{"compound": "amorphous Al₂O₃ with 7.2 OH per 100 Å² of surface", "system": "inhibitor layer of benzotriazole (bound by benzotriazole + OH* → C6H4N3* + H2O), 1.11 nm² cell", "method": "r2SCAN+rVV10", "remark": "this method missed its lab check on layers' densities and losses; one patch of a glass that a learned potential made; the slab has a lower form", "saturation coverage, until sites run out or further molecules gain over 0.8 eV less than the first [molecules per nm²]": 3.6}
{"compound": "model SiOCH: methylated a-SiO₂, 2.8 Si-CH₃ nm⁻², 1.4 OH nm⁻²", "system": "inhibitor layer of phenol (bound by phenol → C6H5O* + H*, opening a bond of the surface), 1.45 nm² cell", "method": "HSE06-D3(BJ)//r2SCAN+rVV10", "remark": "r2SCAN+rVV10 missed its lab check on layers' densities and losses; one patch of a glass that a learned potential made; the slab may have a lower form; this layer may not form", "saturation coverage, until sites run out or further molecules gain over 0.5 eV less than the first [molecules per nm²]": 3.4}
{"compound": "a-Si₃N₄ surface bearing 4.3 NH₂ groups and 4.3 NH groups per nm²", "system": "inhibitor layer of 2,2,6,6-tetramethyl-3,5-heptanedione (enol) (bound by Hthd + NH2* → C11H19O2* + NH3), 1.16 nm² cell", "method": "ωB97M-V//r2SCAN+rVV10", "remark": "r2SCAN+rVV10 missed its lab check on layers' densities and losses; one patch of a glass that a learned potential made; the slab has a lower form; this layer may not form", "saturation coverage, until sites run out or further molecules gain over 0.6 eV less than the first [molecules per nm²]": 1.7}
{"compound": "amorphous HfO₂ with 6.7 OH per 100 Å² of surface", "system": "inhibitor layer of trichloro(propyl)silane (bound by Si(nPr)Cl3 + H* → SiC3H7Cl2* + HCl), 1.19 nm² cell", "method": "optB88-vdW//r2SCAN+rVV10", "remark": "r2SCAN+rVV10 missed its lab check on layers' densities and losses; one patch of a glass that a learned potential made", "saturation coverage, until sites run out or further molecules gain over 0.8 eV less than the first [molecules per nm²]": 2.5}
{"compound": "clean W(110)", "system": "inhibitor layer of pyridine (bound by pyridine → C5H4N* + ½ H2), 1.48 nm² cell", "method": "r2SCAN+rVV10", "remark": "this method missed its lab check on layers' densities and losses", "saturation coverage, until sites run out or further molecules gain over 2.0 eV less than the first [molecules per nm²]": 4.7}
{"compound": "clean Ru(0001)", "system": "inhibitor layer of pivalic acid (bound by tBuCOOH → C5H9O2* + ½ H2), 1.57 nm² cell", "method": "r2SCAN+rVV10", "remark": "this method missed its lab check on layers' densities and losses", "saturation coverage, until sites run out or further molecules gain over 1.3 eV less than the first [molecules per nm²]": 3.8}